Computed values

formula & space group & method & remark & maximum zone-center phonon frequency (no LO-TO splitting) [1/cm] \\
\hline
LiFeGe2O6 & C2/c & r²SCAN+U & without LO-TO splitting & 846 \\